At the PBEsol level, the (11-20) surface of Ta2CN [P3m1] (9.7 Å film) shows a surface energy of 1.81 J/m².

At the HSE06 level, a (100)-oriented Hg5SeTe4 surface [#82] (slab thickness = 15.3 Å) shows an electron affinity of 4.28 eV.

At the HSE06 level, a (001)-oriented Y3Co surface [#62] (slab thickness = 6.2 Å) shows a density of states within about 0.2 eV of the Fermi level of 0.844 states/eV per atom.

According to SevenNet-0 (machine-learned potential), ScIrO4 [#14] has a formation energy of -1.90 eV per atom.

At the r²SCAN level, a neutral interstitial C atom (C(i)) in Hf6Al2N [#225] (supercell of 36 atoms) shows a largest shift of a host atom of 0.072 Å.

At the HSE06 level, Ti3In [Pm-3m] shows a computed band gap of 0.00 eV.

At the r²SCAN level, Ca replacing Sn (CaSn) in Ti2Sn [#194] (substituted fraction x = 1/12) (remark: doubtful: the average over energy may be far from the value at the Fermi level itself, and can even change the other way) shows a density of states within about 0.4 eV of the Fermi level of 0.874 states/eV per atom.

According to LDA, ZrO2I2 [#2] (remark: doubtful: it includes the strain energy of another functional's geometry) has a formation energy of -1.80 eV per atom.

According to r²SCAN, Ag2InGa2Sn3 [#21] has a formation energy of 0.18 eV per atom.

At the MGGAC level, Sc2PtSn [P21/m] shows a computed band gap of 0.00 eV.

According to LDA, a slab model of the (100) surface of Zr2Sn (ca. 8 Å thick) has a density of states within about 0.2 eV of the Fermi level of 1.323 states/eV per atom.

At the LDA level, a (11-20)-oriented FeCo3Pd2 surface [#156] (slab thickness = 5.2 Å) (remark: doubtful: it includes the strain energy of another functional's geometry) shows a surface energy of 2.60 J/m².

According to MS-B86bl, a neutral Si vacancy (VSi) (next to 4 Mo, 6 Si, 1 Ta and 1 Ti) in TiMo2TaSi4 [#25] (supercell of 32 atoms) has a density of states within about 0.4 eV of the Fermi level of 0.531 states/eV per atom.

According to HSE06+D3(BJ), Sb7PS12 [Pm] has a computed band gap of 1.24 eV.

At the MACE-MPA-0 (machine-learned potential) level, Sn substituting for Pb in Y2Au2Pb [P42/mnm] (1 in 8) shows a substitution energy of -0.31 eV.

At the r2SCAN+D3(BJ) level, the (11-20) facet of potassium lanthanum sulfide (KLaS2) [#166] (slab thickness = 12.7 Å) shows an electron affinity of 1.87 eV.